{"formula": "rhombohedral BeEu2F2Si", "sg": "No. 160", "xc": "r²SCAN", "weighted surface energy of the Wulff shape [J m⁻²]": 0.65, "area fraction of the dominant facet family in the Wulff shape [%]": 47, "Wulff shape flatness": 1.92, "degree of elongation of the equilibrium particle shape": 1, "Wulff crystal sphericity": 0.83, "formation energy ΔEf for a 5 nm crystallite [eV per atom]": -2.109}
{"formula": "B2 LuMg", "sg": "Pm-3m", "case": "face: (1 0 0)", "xc": "r²SCAN", "weighted surface energy of the Wulff shape [J m⁻²]": 1.14, "Wulff shape flatness": 1, "degree of elongation of the equilibrium particle shape": 1, "Wulff crystal sphericity": 0.96, "formation energy ΔEf for a 5 nm crystallite [eV per atom]": 0.183}
{"formula": "monoclinic O3PTl", "sg": "No. 4", "xc": "r2SCAN+rVV10", "weighted surface energy of the Wulff shape [J m⁻²]": 0.33, "area fraction of the dominant facet family in the Wulff shape [%]": 37, "Wulff shape flatness": 1.25, "degree of elongation of the equilibrium particle shape": 2.33, "Wulff crystal sphericity": 0.80, "formation energy ΔEf for a 5 nm crystallite [eV per atom]": -1.945}
{"formula": "trigonal CCl2LiY2", "sg": "No. 164", "case": "face: (0 0 1)", "xc": "r²SCAN", "weighted surface energy of the Wulff shape [J m⁻²]": 0.65, "area fraction of the dominant facet family in the Wulff shape [%]": 41, "Wulff shape flatness": 2.1, "degree of elongation of the equilibrium particle shape": 1, "Wulff crystal sphericity": 0.83, "formation energy ΔEf for a 5 nm crystallite [eV per atom]": -1.465}
{"formula": "tetragonal CrNdO4", "sg": "No. 141", "xc": "GGA-PBEsol", "weighted surface energy of the Wulff shape [J m⁻²]": 0.61, "area fraction of the dominant facet family in the Wulff shape [%]": 69, "Wulff shape flatness": 1, "degree of elongation of the equilibrium particle shape": 1.92, "Wulff crystal sphericity": 0.82, "formation energy ΔEf for a 5 nm crystallite [eV per atom]": -2.546}
{"formula": "rhombohedral F4NSmTh", "sg": "No. 166", "xc": "GGA-PBEsol", "weighted surface energy of the Wulff shape [J m⁻²]": 0.63, "area fraction of the dominant facet family in the Wulff shape [%]": 43, "Wulff shape flatness": 1.63, "degree of elongation of the equilibrium particle shape": 1, "formation energy ΔEf for a 5 nm crystallite [eV per atom]": -3.492}
{"formula": "tetragonal LaScSi", "sg": "No. 139", "xc": "r²SCAN", "weighted surface energy of the Wulff shape [J m⁻²]": 0.92, "area fraction of the dominant facet family in the Wulff shape [%]": 41, "Wulff shape flatness": 1.65, "degree of elongation of the equilibrium particle shape": 1, "Wulff crystal sphericity": 0.88, "formation energy ΔEf for a 5 nm crystallite [eV per atom]": -0.497}
{"formula": "monoclinic N4Nb2Y", "sg": "No. 12", "xc": "r²SCAN", "weighted surface energy of the Wulff shape [J m⁻²]": 1.05, "area fraction of the dominant facet family in the Wulff shape [%]": 57, "Wulff shape flatness": 1.09, "degree of elongation of the equilibrium particle shape": 1.01, "Wulff crystal sphericity": 0.84, "formation energy ΔEf for a 5 nm crystallite [eV per atom]": -1.233}
{"formula": "Th2FeNiI", "sg": "P-6m2", "xc": "r²SCAN", "weighted surface energy of the Wulff shape [J m⁻²]": 0.69, "area fraction of the dominant facet family in the Wulff shape [%]": 53, "Wulff shape flatness": 2.59, "degree of elongation of the equilibrium particle shape": 1, "Wulff crystal sphericity": 0.81, "formation energy ΔEf for a 5 nm crystallite [eV per atom]": -0.303}
{"formula": "rhombohedral ordered Ba0.5Sr0.5O", "sg": "No. 166", "xc": "r²SCAN", "weighted surface energy of the Wulff shape [J m⁻²]": 0.47, "area fraction of the dominant facet family in the Wulff shape [%]": 100, "Wulff shape flatness": 1, "degree of elongation of the equilibrium particle shape": 1.01, "Wulff crystal sphericity": 0.81, "formation energy ΔEf for a 5 nm crystallite [eV per atom]": -2.760}
{"formula": "orthorhombic AlBBaO4", "sg": "No. 66", "xc": "r²SCAN", "weighted surface energy of the Wulff shape [J m⁻²]": 0.46, "area fraction of the dominant facet family in the Wulff shape [%]": 46, "Wulff shape flatness": 1.77, "degree of elongation of the equilibrium particle shape": 2.14, "Wulff crystal sphericity": 0.74, "formation energy ΔEf for a 5 nm crystallite [eV per atom]": -3.027}
{"formula": "cubic BeTi", "sg": "No. 221", "case": "face: (1 0 0)", "xc": "r2SCAN+rVV10", "weighted surface energy of the Wulff shape [J m⁻²]": 2.94, "Wulff shape flatness": 1, "degree of elongation of the equilibrium particle shape": 1, "Wulff crystal sphericity": 0.98, "formation energy ΔEf for a 5 nm crystallite [eV per atom]": 0.119, "area fraction of {100} facets in the Wulff shape [%]": 9}
{"formula": "orthorhombic Ca3O7Ti2", "sg": "No. 36", "xc": "r²SCAN", "weighted surface energy of the Wulff shape [J m⁻²]": 1.10, "area fraction of the dominant facet family in the Wulff shape [%]": 29, "Wulff shape flatness": 1.06}
{"formula": "layered perovskite K2La2O10Ti3", "xc": "r²SCAN", "weighted surface energy of the Wulff shape [J m⁻²]": 0.47, "area fraction of the dominant facet family in the Wulff shape [%]": 70, "Wulff shape flatness": 4.21, "degree of elongation of the equilibrium particle shape": 1, "Wulff crystal sphericity": 0.65, "formation energy ΔEf for a 5 nm crystallite [eV per atom]": -3.249}
{"formula": "trigonal Eu2IO2", "sg": "No. 164", "case": "face: (0 0 1)", "xc": "r²SCAN", "weighted surface energy of the Wulff shape [J m⁻²]": 0.46, "Wulff shape flatness": 1.12, "degree of elongation of the equilibrium particle shape": 1, "Wulff crystal sphericity": 0.86, "formation energy ΔEf for a 5 nm crystallite [eV per atom]": -2.797, "area fraction of {0001} facets in the Wulff shape [%]": 25}
{"formula": "B2 LiMg", "sg": "Pm-3m", "case": "face: (1 0 0)", "xc": "r²SCAN", "weighted surface energy of the Wulff shape [J m⁻²]": 0.72, "area fraction of the dominant facet family in the Wulff shape [%]": 49, "Wulff shape flatness": 1, "degree of elongation of the equilibrium particle shape": 1, "Wulff crystal sphericity": 0.96, "formation energy ΔEf for a 5 nm crystallite [eV per atom]": 0.060}
{"formula": "tetragonal SbScSr", "sg": "No. 139", "case": "face: (0 0 1)", "xc": "r2SCAN+rVV10", "weighted surface energy of the Wulff shape [J m⁻²]": 0.69, "area fraction of the dominant facet family in the Wulff shape [%]": 45, "Wulff shape flatness": 1.65, "degree of elongation of the equilibrium particle shape": 1, "formation energy ΔEf for a 5 nm crystallite [eV per atom]": -0.815, "area fraction of {001} facets in the Wulff shape [%]": 38}
{"formula": "monoclinic GdHO2", "sg": "No. 11", "xc": "r²SCAN", "weighted surface energy of the Wulff shape [J m⁻²]": 0.63, "area fraction of the dominant facet family in the Wulff shape [%]": 34, "Wulff shape flatness": 1.61, "degree of elongation of the equilibrium particle shape": 1.16, "Wulff crystal sphericity": 0.85, "formation energy ΔEf for a 5 nm crystallite [eV per atom]": -2.718}
{"formula": "NbO(PO4)", "sg": "P4/nmm", "xc": "GGA-PBEsol", "weighted surface energy of the Wulff shape [J m⁻²]": 0.67, "area fraction of the dominant facet family in the Wulff shape [%]": 60, "Wulff shape flatness": 3.52, "degree of elongation of the equilibrium particle shape": 1, "formation energy ΔEf for a 5 nm crystallite [eV per atom]": -2.449}
{"formula": "CaThSc2Si2", "sg": "P4/nmm", "xc": "r²SCAN", "weighted surface energy of the Wulff shape [J m⁻²]": 0.89, "area fraction of the dominant facet family in the Wulff shape [%]": 46, "Wulff shape flatness": 1.99, "degree of elongation of the equilibrium particle shape": 1, "Wulff crystal sphericity": 0.85, "formation energy ΔEf for a 5 nm crystallite [eV per atom]": -0.425}
{"formula": "tetragonal BaO5Ra2Zr", "sg": "No. 123", "xc": "r²SCAN", "weighted surface energy of the Wulff shape [J m⁻²]": 0.64, "area fraction of the dominant facet family in the Wulff shape [%]": 48, "Wulff shape flatness": 1.66, "degree of elongation of the equilibrium particle shape": 1, "Wulff crystal sphericity": 0.83, "formation energy ΔEf for a 5 nm crystallite [eV per atom]": -3.030}
{"formula": "rhombohedral LiS2Tm", "sg": "No. 166", "case": "face: (0 0 1)", "xc": "r²SCAN", "weighted surface energy of the Wulff shape [J m⁻²]": 0.52, "area fraction of the dominant facet family in the Wulff shape [%]": 63, "Wulff shape flatness": 1.63, "degree of elongation of the equilibrium particle shape": 1, "Wulff crystal sphericity": 0.83, "formation energy ΔEf for a 5 nm crystallite [eV per atom]": -2.049}
{"formula": "trigonal O6UY2", "sg": "No. 164", "xc": "r²SCAN", "weighted surface energy of the Wulff shape [J m⁻²]": 0.91, "area fraction of the dominant facet family in the Wulff shape [%]": 86, "Wulff shape flatness": 1, "degree of elongation of the equilibrium particle shape": 1.29, "Wulff crystal sphericity": 0.83, "formation energy ΔEf for a 5 nm crystallite [eV per atom]": -3.614}
{"formula": "Pr4Zn2P2O5", "sg": "R-3m", "case": "face: (1 0 13)", "xc": "r²SCAN", "weighted surface energy of the Wulff shape [J m⁻²]": 0.73, "Wulff shape flatness": 1.95, "degree of elongation of the equilibrium particle shape": 1, "formation energy ΔEf for a 5 nm crystallite [eV per atom]": -2.432}